Simulation summary

CuBSSe (I2$_{1}$2$_{1}$2$_{1}$), neutral Cu vacancy, relative to the pure elements, supercell of 32 atoms by PET-OMat-S (machine-learned potential) → formation energy E$_{f}$ -0.3 eV
lanthanum zirconium arsenide (LaZrAs) (P4/nmm) by r2SCAN meta-GGA → a-axis length 4.239 Å, lattice parameter c 8.316 Å, density ρ 6.781 g/cm³, mean distance to the closest neighbouring atom 2.985 Å, minimum interatomic distance 2.900 Å
intermetallic Hf$_{2}$RhZn, thin (110)-oriented layer, thickness t ≈ 9 Å by HSEsol → electronic DOS in a window of about ±0.2 eV centered on the Fermi energy 0.535 states/eV per atom
ordered Zr$_{0.2}$Ti$_{0.8}$Fe (P4/mmm), neutral Zr vacancy, relative to the pure elements, supercell of 40 atoms by HSE06 hybrid DFT (remark: doubtful: it includes the strain energy of another functional's geometry) → formation energy E$_{f}$ 3.7 eV
WMo3Se4Te4 (Pmm2), neutral Se-on-Te antisite (next to 1 Mo and 2 W), 24-atom cell by r2SCAN+rVV10 → avg. 1NN radial relaxation around the defect (+ outward, − inward) -0.044 Å, largest displacement magnitude among host-lattice atoms 0.056 Å
double perovskite ZrLa$_{2}$MgO$_{6}$ by r2SCAN meta-GGA → enthalpy of formation -3.6 eV atom⁻¹
Mg2HfZrN4 (P2/m), Li substituting for Mg (site 1 of 2), 1 in 8 by GGA-PBEsol → substitution energy 2.0 eV
AgZn2AlSe4 (I-42m), (100) surface, 8.6 Å film by HSE06 hybrid DFT → computed lowest direct band-gap energy E$_{dir}$ 2.263 eV
Pt6AuGa (P4/mmm), Li substituting for Au, 1 in 4 by GGA-PBEsol → electronic DOS in a window of about ±0.4 eV centered on the Fermi energy 0.828 states/eV per atom
sodium cadmium gallium oxide (NaCd$_{2}$GaO$_{4}$) (I$\bar{4}$2m), neutral Na vacancy, 40-atom simulation cell by GGA-PBEsol → total spin magnetic moment of the cell 0.920 Bohr magnetons, largest atomic spin magnetic moment 0.084 Bohr magnetons
CaHg, (110) film, about 10 Å thick, with Cd for the outermost Hg by PBEsol+D3 → electronic DOS in a window of about ±0.2 eV centered on the Fermi energy 0.762 states/eV per atom
Ge$_{2}$Bi$_{2}$S$_{5}$ (P$\bar{3}$m1) by DFT-LDA → elastic stiffness coefficient c$_{13}$ 29.87 GPa, elastic stiffness coefficient c$_{33}$ 64.30 GPa, elastic stiffness coefficient c$_{44}$ 40.11 GPa, Poisson's ratio from the Hill-averaged bulk and shear moduli 0.213